* NiCoFe2 (space group I-4m2): MEAM (force field) modulus of rigidity (Hill average) 67.26 GPa, E_VRH 181.2 GPa, C11 246.3 GPa, C12 181.2 GPa, C13 167.8 GPa, C33 247.7 GPa
* SnSi3CGe3 (space group Cm): PET-OMAD-S (machine-learned potential) modulus of rigidity (Hill average) 50.85 GPa, E_VRH 128.1 GPa, Poisson's ratio νH in the Hill approximation 0.259, Vickers hardness HV from an empirical formula 7.678 GPa, polycrystalline longitudinal sound velocity 5.791 km s⁻¹, speed of sound (shear waves, polycrystal) 3.301 km s⁻¹
* ZrGeSi4N8 (space group Pm): GFN1-xTB (tight binding) modulus of rigidity (Hill average) 48.81 GPa, E_VRH 129.7 GPa, highest phonon frequency at q = 0 for the cell used in the calculation 995.9 cm-1, Poisson's ratio νH in the Hill approximation 0.329, polycrystalline longitudinal sound velocity 7.051 km s⁻¹, speed of sound (shear waves, polycrystal) 3.562 km s⁻¹
* NaLiTa2O6 (space group R3): MACE-MPA-0 (machine-learned potential) modulus of rigidity (Hill average) 36.41 GPa, E_VRH 93.29 GPa, highest phonon frequency at q = 0 for the cell used in the calculation 791.9 cm-1, mixing energy relative to LiTaO3 and NaTaO3 in the R-3 structure 9.314 meV per atom, Poisson's ratio νH in the Hill approximation 0.281, polycrystalline longitudinal sound velocity 4.300 km s⁻¹
* ordered Bi2Te2.5Se0.5 (space group R3m): PET-MAD-S 1.6+D3(BJ) (machine-learned potential) modulus of rigidity (Hill average) 16.26 GPa, E_VRH 41.36 GPa, Poisson's ratio νH in the Hill approximation 0.272
* Sn (space group I4/mmm): GFN1-xTB (tight binding) modulus of rigidity (Hill average) 14.31 GPa, E_VRH 39.37 GPa, C11 64.38 GPa, C12 41.26 GPa, C13 44.80 GPa, C33 91.12 GPa [experimental value: Sn (tetragonal, I41/amd): shear modulus 20.38 GPa (polycrystal); Sn (β, I41/amd): Young's modulus 50 GPa (298 K)]
* GaInNSb (space group R3m): PET-OMat-S (machine-learned potential) modulus of rigidity (Hill average) 21.11 GPa, E_VRH 56.63 GPa, C11 89.23 GPa, C12 50.01 GPa, C13 36.43 GPa, C33 110.8 GPa
* SnGe2Si9 (space group Cm): GFN1-xTB (tight binding) modulus of rigidity (Hill average) 41.66 GPa, E_VRH 106.8 GPa, highest phonon frequency at q = 0 for the cell used in the calculation 452.0 cm-1, mixing energy relative to GeSi3 and SnSi3 in the R3m structure -52.35 meV per atom, Poisson's ratio νH in the Hill approximation 0.282, Vickers hardness HV from an empirical formula 6.290 GPa
* Hf2SrBaO6 (space group Cmmm): SevenNet-l3i5 (machine-learned potential) modulus of rigidity (Hill average) 93.42 GPa, E_VRH 232.9 GPa, highest phonon frequency at q = 0 for the cell used in the calculation 774.6 cm-1, Poisson's ratio νH in the Hill approximation 0.247, polycrystalline longitudinal sound velocity 5.980 km s⁻¹, speed of sound (shear waves, polycrystal) 3.467 km s⁻¹
* Y4O4TeSe (space group Cmmm): MACE-MPA-0 (machine-learned potential) modulus of rigidity (Hill average) 23.36 GPa, E_VRH 63.17 GPa, highest phonon frequency at q = 0 for the cell used in the calculation 556.5 cm-1, Poisson's ratio νH in the Hill approximation 0.352, polycrystalline longitudinal sound velocity 4.278 km s⁻¹, speed of sound (shear waves, polycrystal) 2.044 km s⁻¹
* CaSrK5P3 (space group I-4m2): r2SCAN meta-GGA modulus of rigidity (Hill average) 14.43 GPa, E_VRH 35.96 GPa, Poisson's ratio νH in the Hill approximation 0.246, polycrystalline longitudinal sound velocity 4.485 km s⁻¹, speed of sound (shear waves, polycrystal) 2.603 km s⁻¹, θD from the mean sound velocity 269.6 K
* W4Ag (space group Fmmm): EAM (force field) modulus of rigidity (Hill average) 104.7 GPa, E_VRH 274.0 GPa
* Cd3Zn3Se3TeS2 (space group Cm): PET-OMat-S (machine-learned potential) modulus of rigidity (Hill average) 20.32 GPa, E_VRH 53.57 GPa, highest phonon frequency at q = 0 for the cell used in the calculation 252.0 cm-1, mixing energy relative to CdZnSeTe and CdZnSeS in the R3m structure -1.086 meV per atom
* GeSn2SiO8 (space group Imm2): MACE-MPA-0 (machine-learned potential) modulus of rigidity (Hill average) 94.01 GPa, E_VRH 242.3 GPa, highest phonon frequency at q = 0 for the cell used in the calculation 802.3 cm-1, Poisson's ratio νH in the Hill approximation 0.289, polycrystalline longitudinal sound velocity 7.254 km s⁻¹, speed of sound (shear waves, polycrystal) 3.955 km s⁻¹
* PdCuNiCo (space group Pmm2): SevenNet-l3i5 (machine-learned potential) modulus of rigidity (Hill average) 59.69 GPa, E_VRH 161.3 GPa, highest phonon frequency at q = 0 for the cell used in the calculation 278.8 cm-1, Poisson's ratio νH in the Hill approximation 0.351, polycrystalline longitudinal sound velocity 5.167 km s⁻¹, speed of sound (shear waves, polycrystal) 2.474 km s⁻¹
* rocksalt CdO: DFT (PBE) modulus of rigidity (Hill average) 44.42 GPa, E_VRH 119.3 GPa, C11 180.4 GPa, C12 99.66 GPa, C44 47.35 GPa, Poisson's ratio νH in the Hill approximation 0.343
* Sn2Si4C5Ge (space group Cm): PET-OMat-S (machine-learned potential) modulus of rigidity (Hill average) 101.5 GPa, E_VRH 246.4 GPa, Poisson's ratio νH in the Hill approximation 0.214, Vickers hardness HV from an empirical formula 15.32 GPa, polycrystalline longitudinal sound velocity 7.582 km s⁻¹, speed of sound (shear waves, polycrystal) 4.572 km s⁻¹
* Na4Mg4Sb3P (space group Cm): MACE-MPA-0 (machine-learned potential) modulus of rigidity (Hill average) 11.74 GPa, E_VRH 30.63 GPa, highest phonon frequency at q = 0 for the cell used in the calculation 315.6 cm-1, mixing energy relative to NaMgP and NaMgSb in the P63mc structure 22.54 meV per atom, Poisson's ratio νH in the Hill approximation 0.305, polycrystalline longitudinal sound velocity 4.001 km s⁻¹
* Zn3CdMg2O6 (space group Cm): MACE-MPA-0 (machine-learned potential) modulus of rigidity (Hill average) 34.75 GPa, E_VRH 94.52 GPa, Poisson's ratio νH in the Hill approximation 0.360, polycrystalline longitudinal sound velocity 5.734 km s⁻¹, speed of sound (shear waves, polycrystal) 2.683 km s⁻¹, θD from the mean sound velocity 382.6 K
* Al8C4S3O (space group R3m): MACE-MPA-0 (machine-learned potential) modulus of rigidity (Hill average) 49.42 GPa, E_VRH 125.1 GPa, C11 219.1 GPa, C12 89.14 GPa, C13 31.43 GPa, C33 118.9 GPa
* WCaBa2O6 (space group I4/m): DFT (PBEsol) modulus of rigidity (Hill average) 43.73 GPa, E_VRH 117.3 GPa, C11 199.2 GPa, C12 84.58 GPa, C13 75.85 GPa, C33 239.0 GPa
* rock-salt NaBr (space group Fm-3m): MACE-MPA-0 (machine-learned potential) modulus of rigidity (Hill average) 11.37 GPa, E_VRH 28.35 GPa, C11 37.73 GPa, C12 9.15 GPa, C44 9.75 GPa, Poisson's ratio νH in the Hill approximation 0.247 [experimental value: shear modulus 11.71 GPa (rock salt, 300 K, Hill average of single-crystal elastic constants, ultrasonic pulse), Young's modulus 28 GPa (cubic, polycrystal, 293 K), C11 38.7 GPa (rock-salt, single crystal, 293 K), C12 9.7 GPa (rock-salt, single crystal, 293 K), C44 9.7 GPa (rock-salt, single crystal, 293 K), Poisson's ratio 0.26 (cubic, 293 K, polycrystal average from single-crystal data)]
* In2GaAl2As5 (space group R3m): PET-OMat-S (machine-learned potential) modulus of rigidity (Hill average) 31.55 GPa, E_VRH 79.83 GPa, C11 103.3 GPa, C12 34.91 GPa, C13 30.10 GPa, C33 113.4 GPa
* W2S3Te (space group Pmn21): PET-OMAD-S+D3(BJ) (machine-learned potential) modulus of rigidity (Hill average) 51.85 GPa, E_VRH 128.4 GPa, Poisson's ratio νH in the Hill approximation 0.238
* NiRuSi2 (space group Pmn21): SevenNet-0 (machine-learned potential) modulus of rigidity (Hill average) 53.28 GPa, E_VRH 144.3 GPa, Poisson's ratio νH in the Hill approximation 0.354, polycrystalline longitudinal sound velocity 5.863 km s⁻¹, speed of sound (shear waves, polycrystal) 2.784 km s⁻¹, θD from the mean sound velocity 396.2 K
* Cd2Hg2ZnS5 (space group Imm2): Stillinger-Weber (force field) modulus of rigidity (Hill average) 29.06 GPa, E_VRH 76.41 GPa, Poisson's ratio νH in the Hill approximation 0.315, polycrystalline longitudinal sound velocity 4.256 km s⁻¹, speed of sound (shear waves, polycrystal) 2.213 km s⁻¹, θD from the mean sound velocity 256.2 K
* Ta2NbN3 (space group Amm2): MACE-MPA-0 (machine-learned potential) modulus of rigidity (Hill average) 171.3 GPa, E_VRH 451.3 GPa, Poisson's ratio νH in the Hill approximation 0.317, polycrystalline longitudinal sound velocity 7.117 km s⁻¹, speed of sound (shear waves, polycrystal) 3.683 km s⁻¹, θD from the mean sound velocity 553.8 K
* NbTaLi2O6 (space group R3): DFT (PBE) modulus of rigidity (Hill average) 70.18 GPa, E_VRH 174.4 GPa, mixing energy relative to LiNbO3 and LiTaO3 in the R3c structure 2.444 meV per atom, Poisson's ratio νH in the Hill approximation 0.243, polycrystalline longitudinal sound velocity 5.928 km s⁻¹, speed of sound (shear waves, polycrystal) 3.455 km s⁻¹
* ordered GaAs0.75P0.25 (space group P-43m): DFT (PBE) modulus of rigidity (Hill average) 43.14 GPa, E_VRH 105.9 GPa, mixing energy relative to GaP and GaAs in the F-43m structure 6.843 meV per atom, Poisson's ratio νH in the Hill approximation 0.227, Vickers hardness HV from an empirical formula 6.515 GPa, polycrystalline longitudinal sound velocity 5.031 km s⁻¹
* Al4NiTi (space group Amm2): PET-OMat-S (machine-learned potential) modulus of rigidity (Hill average) 68.55 GPa, E_VRH 170.7 GPa, Poisson's ratio νH in the Hill approximation 0.245, polycrystalline longitudinal sound velocity 7.088 km s⁻¹, speed of sound (shear waves, polycrystal) 4.120 km s⁻¹, θD from the mean sound velocity 555.6 K
* In4SbP3 (space group P-43m): DFT-LDA modulus of rigidity (Hill average) 27.25 GPa, E_VRH 71.22 GPa, highest phonon frequency at q = 0 for the cell used in the calculation 304.4 cm-1, mixing energy relative to InP and InSb in the F-43m structure 39.10 meV per atom, Poisson's ratio νH in the Hill approximation 0.307, Vickers hardness HV from an empirical formula 4.114 GPa
* GaAl3Lu4O12 (space group R3): MACE-MPA-0 (machine-learned potential) modulus of rigidity (Hill average) 83.54 GPa, E_VRH 217.9 GPa, highest phonon frequency at q = 0 for the cell used in the calculation 677.5 cm-1, mixing energy relative to LuAlO3 and LuGaO3 in the R32 structure -0.939 meV per atom